Simulation summary

Compound, Symmetry, Case, Theory, Remark, Computed band gap [eV]
SrZn₂F₆, P-31m, -, DD-RSH-CAM, -, 11.76
Rb₄Au₄Se₂TeS, Imm2, under 2 GPa pressure, TASK, -, 2.93
In4As2NP, Cm, at 2 GPa, r2SCAN+rVV10, -, 0.00
Na2NiZnO4, P2/m, +1.2% uniaxial strain along [100], HSE, doubtful, 1.15
CsZn₂BO₃Cl₂, R32, under biaxial strain of -0.5% in the (0001) plane, HSE, -, 5.55
MnInSi, Pmmm, -, r²SCAN, -, 0.00
HfVTi₂N₄, Pmm2, -, OFR2, -, 0.00
NaAuPbTe₂, P2/c, -, GGA-PBEsol, -, 0.80